Task: estimate the r²SCAN + Boltzmann transport with electron-phonon scattering result for B32 LiCd (remark: this method missed its lab check on Hall coefficients for a constant mean free path).
Answer: 295 K ordinary Hall coeff. (low field, − for electrons, + for holes) 1.54 ×10⁻¹⁰ m³/C and Hall mobility limited by electron-phonon scattering at T = 295 K 19 cm²/Vs

Q: What does r²SCAN + Boltzmann transport with electron-phonon scattering give for CsCl-type ScRu (remark: this method missed its lab check on Hall coefficients for a constant mean free path)?
A: The 295 K ordinary Hall coeff. (low field, − for electrons, + for holes) is 0.779 ×10⁻¹⁰ m³/C and the Hall mobility limited by electron-phonon scattering at T = 295 K is 12 cm²/Vs.

Q: What does LAK + Boltzmann transport with a constant relaxation time give for L12 YPt3 in Pm-3m (r2SCAN structure) (remark: the same calculation in r2SCAN missed its lab check on Hall coefficients for a constant mean free path)?
A: The 295 K ordinary Hall coeff. (low field, − for electrons, + for holes) is 2.12 ×10⁻¹⁰ m³/C.

Task: estimate the HSE06 + Boltzmann transport with a constant mean free path result for FeB-type YNi (relaxed using the r2SCAN functional, b the shortest axis and a the longest) (remark: the same calculation in r2SCAN missed its lab check; a component's sign depends on the scattering that is assumed; so anisotropic that a polycrystal's value can lie far from the mean).
Answer: ordinary Hall coefficient for B ∥ a and ω_cτ ≪ 1 at 295 K (R_H < 0 for electrons) -0.649 ×10⁻¹⁰ m³/C, 295 K ordinary Hall coeff. (low field, B along b, − for electrons, + for holes) -0.195 ×10⁻¹⁰ m³/C, ordinary part of the weak-field Hall coefficient at 295 K for H//c (R_H < 0 if electron-like) 1.30 ×10⁻¹⁰ m³/C and direction-averaged ordinary low-field Hall coefficient R_H at 295 K (negative for electrons) 0.153 ×10⁻¹⁰ m³/C